AlRu [Pm-3m, cubic], I bound to the Ru vacancy, I next to 7 Ru and 7 Al, one Al atom moved from its own site to a site of Ru by r2SCAN meta-GGA -> q_Bader(I) -0.05 e, Bader atomic volume of iodine 17.0 Å³
OH-terminated amorphous HfO2 (6.7 OH nm⁻²), I atom (bonded to Si; accepting an H bond from O; one of 3 alike) of intact adsorbed SiI4, coverage 0.84 per nm² by r²SCAN on r²SCAN+rVV10 geometries (remark: one small patch, and a learned potential made the glass; at best metastable, as a reacted form is lower) -> ground-state Bader charge of I -0.50 e, Bader atomic charge q(I) in the core-hole final state, hole charge counted 0.08 e, extra electrons in the adsorbate's Bader volumes with the core hole relative to the ground state (overestimate of charge transfer) 0.15, range of initial-state I 3d5/2 core-level shifts among like atoms (max − min) 0.14 eV